First-principles data

- Sr2Ir2O7 [No. 227]: r²SCAN average volume per atom 12.9 Å³/atom
- TiTaReOs [No. 166]: Meep, on r2SCAN wire grid polariser extinction ratio (ER) at 365 nm 45.7 dB, transmittance of the wire-grid polarizer at 365 nm 61 %
- AgCuCdAlSe4 [I-4]: r2SCAN+rVV10 E_form -0.54 eV atom⁻¹
- NiP2 [No. 58], spin-orbit: if heavy: r²SCAN phonon-limited resistivity at 300 K along the most conductive direction (r2SCAN, with any spin-orbit correction) 15.42 μΩ cm, ρ_max/ρ_min over directions (r2SCAN, SOC-corrected where applicable) 1.36, phonon-limited resistivity at 77 K from the Ziman formula (r2SCAN, including any spin-orbit correction) 1.42 μΩ cm, d ln ρe-ph/dT at T = 300 K (r2SCAN, SOC-corrected where applicable) 0.429 % per K, τ_Drude (300 K, r2SCAN, SOC-corrected where applicable) 41.3 fs, unscreened plasma frequency (r2SCAN, spin-orbit corrected where applicable) 2.58 eV